Zn4BeTe5 (R3m, No. 160) by HSE06+D3 => formation energy -0.49 eV/atom
Ba2CuSe3 (Pnma, No. 62) by DFT (r2SCAN) => formation energy -1.61 eV/atom
W5N6 (P6_322, No. 182) by DFT (r2SCAN) => formation energy -0.52 eV/atom
Sr4Sb2Te (I-42d, No. 122) by r2SCAN+rVV10 => formation energy -1.51 eV/atom
GaAt3 (C2/m, No. 12) by r2SCAN+rVV10 => formation energy -0.34 eV/atom
InCrO3 (R3c, No. 161) by DFT (r2SCAN) => formation energy -2.09 eV/atom
NiIn2GeO6 (P-3c1, No. 165) by r2SCAN+U => formation energy -1.57 eV/atom
HfTeSe4 (Cmc21) by r2SCAN+rVV10 => formation energy -0.76 eV/atom
GaSnF7 (R-3) by r2SCAN+U+rVV10 => formation energy -2.71 eV/atom
VCu3P2 (Pmc2_1, No. 26) by r2SCAN+rVV10 => formation energy -0.22 eV/atom
Fe2NbSb (Fm-3m, No. 225) by r2SCAN+rVV10 => formation energy 0.05 eV/atom
K2TeSe3 (P21/c) by r2SCAN+rVV10 => formation energy -0.83 eV/atom
Co10Ni5Pt4Ge (P4/mmm, No. 123) by DFT (r2SCAN) => formation energy -0.10 eV/atom
Co2IrB (Cmcm, No. 63) by DFT (r2SCAN) => formation energy -0.12 eV/atom
tetradymite Bi2Te2S, spin polarisation off by r2SCAN+rVV10 => formation energy -0.34 eV/atom
chalcopyrite silver aluminum selenide by r2SCAN+rVV10 => formation energy -0.71 eV/atom